Crystal; Theory; Remark; Result
single chromium atom on the (100) face of tantalum; RPBE; "the same calculation in r2SCAN+rVV10 missed its lab check on barriers; functionals disagree on its spin"; hopping diffusion barrier in the easiest direction 0.968 eV
single indium atom on the (111) face of iridium; r2SCAN+rVV10; this method missed its lab check on barriers; hopping diffusion barrier in the easiest direction 0.064 eV
single sodium atom on the (110) face of tungsten; r2SCAN+rVV10; this method missed its lab check on barriers; hopping diffusion barrier in the easiest direction 0.043 eV
single Ti adatom on bare W-terminated WC(0001); r2SCAN+rVV10; this method missed its lab check on barriers; hopping diffusion barrier in the easiest direction 0.170 eV
single copper adatom on Al(111) whose surface layer is a quarter Ir; r2SCAN+rVV10; "not checked against measurements; a lower route may have been missed; a lower site may have been missed; the adatom is metastable, as it's lower once it enters or rearranges the surface; it may sink or react before it hops; the adatom is partly embedded, or the surface buckles under it; probably depends on the cell's size; the added element's arrangement is assumed"; hopping diffusion barrier in the easiest direction 1.742 eV
a single W adatom on Cu(111) under 1.5% of biaxial tension; DFT (PBEsol); not checked against measurements; hopping diffusion barrier in the easiest direction 0.010 eV
single gallium atom on the (100) face of gold; DFT (PBEsol); the same calculation in r2SCAN+rVV10 missed its lab check on barriers; hopping diffusion barrier in the easiest direction 0.637 eV
single rhodium atom on the (100) face of palladium; RPBE; "the same calculation in r2SCAN+rVV10 missed its lab check on barriers; the slab's magnetism may be an artefact"; "hopping diffusion barrier in the easiest direction 0.926 eV; barrier for exchange with a surface atom 0.613 eV"
a single Re adatom on bare AlN(10-10); HSE06//r2SCAN+rVV10; "the same calculation in r2SCAN+rVV10 missed its lab check on barriers; assumes that the spin changes freely along the path; functionals disagree on its spin"; "hopping diffusion barrier in the easiest direction 0.216 eV; hopping diffusion barrier in the second easiest direction 1.264 eV"
a single Co adatom on Pt(100); DFT (PBEsol); the same calculation in r2SCAN+rVV10 missed its lab check on barriers; "hopping diffusion barrier in the easiest direction 1.169 eV; barrier for exchange with a surface atom 0.622 eV"
single O atom adsorbed on clean GaN(101̄0); rev-vdW-DF2; "the same calculation in r2SCAN+rVV10 missed its lab check on barriers; the program warned about an electronic state"; hopping diffusion barrier in the easiest direction 1.388 eV
single Na adatom on a MoSe₂ monolayer; HSE06//r2SCAN+rVV10; the same calculation in r2SCAN+rVV10 missed its lab check on barriers; hopping diffusion barrier in the easiest direction 0.118 eV
single F adatom on a MoTe₂ monolayer; rev-vdW-DF2; the same calculation in r2SCAN+rVV10 missed its lab check on barriers; hopping diffusion barrier in the easiest direction 0.120 eV
a single Pb adatom on Ru(0001); DFT (PBEsol); the same calculation in r2SCAN+rVV10 missed its lab check on barriers; hopping diffusion barrier in the easiest direction 0.050 eV
one Ag adatom on the Co(0001) surface biaxially compressed by 1.5%; r2SCAN+rVV10; not checked against measurements; hopping diffusion barrier in the easiest direction 0.034 eV
a single Zn adatom on Ag(111); r2SCAN+rVV10; this method missed its lab check on barriers; hopping diffusion barrier in the easiest direction 0.066 eV